DFT results

t-HfO2:Be (P42/nmc) with 3.12% Be on the cation sublattice and 1.56% charge-compensating V_O on the O sublattice, clamped to the polar phase's (111) plane at +2% biaxial strain, in its own lowest orientation, one quasi-random Hf31BeO63 cell | GGA-PBEsol (remark: the same calculation in r2SCAN+rVV10 missed its lab check; the tetragonal cell is distorted, and is tetragonal only on average) | relative energy with respect to the ferroelectric Pca2_1 film 3.8 meV per formula unit
aqueous cleavage of the Al-N bond of AlF2(H2O)-NHAl(OH)2(H2O) (a cluster model of AlN) by H2O2 (keeping its O-O bond), 3 further explicit waters, etchant at 1 mol/L, a path on which the metal first binds the new group | PBE0-D3(BJ)/SMD//B3LYP-D4 (remark: this method missed its lab check; the metal has fewer neighbors than in many solids, so may react far more easily than its film; the metal may hold too few waters; ωB97M-V's barriers on metals are below measured ones; forms with a further bridge, which can be much lower, were left out) | effective activation Gibbs energy at 25 °C (maximum rise above the lowest preceding minimum, reactants included) 60.1 kJ/mol | log10 of the pseudo-first-order Eyring rate constant per bond in s⁻¹ at 25 °C and 1 mol/L etchant 2.3
*CH4 → *CH3 + *H on the Si/Ti-terminated Ti5Si3(0001) facet | rev-vdW-DF2 (remark: not checked against measurements; the program warned about an electronic state) | energy change of the surface reaction, each species adsorbed on its own -1.86 eV
cristobalite-like germanium(IV) selenide (space group I-42d), substitutional Sr impurity at the Ge site (Sr_Ge) | r²SCAN+rVV10 with HSE06 band edges | (0/2-) CTL above the VBM 1.28 eV | (0/2-) CTL below the CBM 1.09 eV
wurtzite ZnO(10-10) face after fluorination to 11.9 F atoms per nm², Si atom (bonded to 2 N and 2 C) of intact adsorbed SiMe2(NMe2)2, coverage 0.75 per nm² | r²SCAN on r²SCAN+rVV10 geometries (remark: the surface is metastable, as it has a lower form; a bond of the surface opens) | net Bader charge of the silicon atom in the ground state 2.90 e | final-state partial charge on Si from Bader analysis, including the charge of the core hole 2.30 e | adsorbate Bader electron gain in the core-hole state (overstates charge transfer) 0.11
W adatom on pseudomorphic 2 ML Rh/Ir(111) | r²SCAN+rVV10 (remark: not checked against measurements; the slab's magnetism may be an artefact; the added element's arrangement is assumed) | surface migration energy by the hopping mechanism, easiest direction 0.525 eV
(Sr, Si) co-doped layered hexagonal AlN with 4.17% Sr and 4.17% Si on the cation sites, layers held flat, stress-free, one quasi-random Al44Sr2Si2N48 cell | r²SCAN+rVV10 | CN_eff(N) 4.4 | mean interatomic distance from N to its bonded neighbors 1.945 angstrom
SiO2 on Si(110), Si atom (bonded to 4 Si at 2.34 to 2.36 Å; 3.8 Å from the defect's centre; 6.5 Å into the Si from the other interface) at a Si vacancy (charge -1; spin moment 1 μB; 8.6 Å into the Si from the interface) in a stack | PBEsol ΔSCF on HSE06 geometries (remark: atoms' shifts narrowly missed their lab check; one small model of the interface; the mean of any spin-split line; the frozen core made Si's shifts 12% too large in test molecules) | ΔBE(Si 2p) vs. the interior mean of defect-free Si -0.38 eV